First-principles data

We ran EAM (force field) on PbCoAg2 [Fm-3m, cubic] (remark: not the ground state) and found that its stiffness matrix element C11 is 94.46 GPa, its stiffness matrix element C12 is 97.20 GPa and its stiffness matrix element C44 is 24.62 GPa.
When InTaO2 [R-3m] is calculated with PBEsol, the ρ_calc is 9.006 g/cc, the average nearest-neighbor distance is 2.323 Å, the a-axis lattice constant is 2.995 Å, the c-axis length is 23.34 Å and the ⟨dNN⟩ (Ta site, 6-fold coordination) is 2.099 Å.